DFT results

formula; symmetry; system; functional; remark; most negative stable charge state [e]
hafnium zirconate; Pc; defect pair of a substitutional Sc impurity at the Hf site and a substitutional Y impurity at the Zr site, modeled as an ordered alloy; HSE; shallow levels aren't counted; -2
diamond-cubic germanium; -; defect pair of substitutional In and substitutional S; HSE; "a level of In_Ge–S_Ge(-1) may be missing; shallow levels aren't counted"; -1
baddeleyite (zirconium oxide); -; defect pair of a substitutional Ca impurity at the Zr site and a substitutional Sr impurity at the Zr site; HSE; shallow levels aren't counted; -4
monoclinic hafnium dioxide; -; defect pair of a substitutional S impurity at the O site and interstitial Li; HSE; "some electrons of S_O–Li_i(-1) may be the host's own; a level of S_O–Li_i may be missing; shallow levels aren't counted"; -1
bixbyite indium sesquioxide; Ia-3; defect pair of a substitutional C impurity at the O site and a substitutional Hf impurity at the In site; HSE; shallow levels aren't counted; 0
corundum (aluminium oxide); -; defect pair of a substitutional N impurity at the O site and a substitutional Zr impurity at the Al site; HSE; shallow levels aren't counted; -2
α-quartz germanium oxide; P3_121; defect pair of a substitutional Y impurity at the Ge site and an O-site vacancy; HSE; "the host may rearrange around Y_Ge–v_O(-1); shallow levels aren't counted"; -1
4H-SiC; P63mc; F on C's site next to vanadium (V, which isn't a vacancy) on Si's site; HSE; shallow levels aren't counted; -1
magnesium monoxide; Fm-3m; defect pair of a substitutional B impurity at the Mg site and a substitutional Ti impurity at the Mg site; HSE; "B_Mg–Ti_Mg(-3) can rearrange into a lower defect; B_Mg–Ti_Mg(-3) has rearranged away from the named sites; the host may rearrange around B_Mg–Ti_Mg(-3); some electrons of B_Mg–Ti_Mg(-3) may be the host's own; B_Mg–Ti_Mg can rearrange into a lower defect; shallow levels aren't counted"; -3
calcium difluoride; Fm-3m; defect pair of a substitutional La impurity at the Ca site and a substitutional Y impurity at the Ca site; HSE; "the host may rearrange around La_Ca–Y_Ca(-1); shallow levels aren't counted"; -1
zinc-blende GaAs; F-43m; As on Ga's site next to As on Ga's site; HSE; "the host may rearrange around As_Ga–As_Ga(0); shallow levels aren't counted"; 0
BN; F-43m; S on N's site next to a vacancy of N; HSE; "S_N–v_N(-2) can rearrange into a lower defect; S_N–v_N(-2) has rearranged away from the named sites; S_N–v_N can rearrange into a lower defect; shallow levels aren't counted"; -2
β-Si3N4; P63/m; C on Si's site; HSE; "C_Si(-4) can rearrange into a lower defect; some electrons of C_Si(-4) may be the host's own; C_Si(-4) may not be converged; shallow levels aren't counted"; -4
diamond cubic Si; Fd-3m; Au on Si's site next to interstitial Si; HSE; shallow levels aren't counted; -1
anatase (titanium(IV) oxide); -; defect pair of a substitutional Al impurity at the Ti site and a substitutional Y impurity at the Ti site; HSE; shallow levels aren't counted; -2
alpha-quartz SiO2; P3221; Zr on Si's site next to interstitial Li; HSE; "the host may rearrange around Zr_Si–Li_i(-1); shallow levels aren't counted"; -1
wurtzite ZnO; P63mc; vacancy of Zn next to a vacancy of Zn; HSE; "v_Zn–v_Zn(-4) may not be converged; shallow levels aren't counted"; -4
3C-gallium monophosphide; -; defect pair of a substitutional S impurity at the P site and a substitutional S impurity at the P site; HSE; "the host may rearrange around S_P–S_P(0); shallow levels aren't counted"; 0
indium gallium zinc oxide; P2/m; defect pair of a substitutional Al impurity at the Ga site and a Zn-site vacancy, modeled as an ordered alloy; HSE; "Al_Ga–v_Zn can rearrange into a lower defect; shallow levels aren't counted"; -2
β-gallia; C2/m; Ga-site vacancy; HSE; "v_Ga can rearrange into a lower defect; shallow levels aren't counted"; -3
wurtzite GaN; P63mc; As on N's site next to Li on Ga's site; HSE; "As_N–Li_Ga can rearrange into a lower defect; shallow levels aren't counted"; -2
zinc blende SiGe; F-43m; defect pair of a Ge-site vacancy and interstitial H, modeled as an ordered alloy; HSE; "v_Ge–H_i(-2) can rearrange into a lower defect; shallow levels aren't counted"; -2
hexagonal lanthanum(III) oxide; -; lanthanum–oxygen divacancy; HSE; "v_La–v_O(-5) may not be converged; shallow levels aren't counted"; -5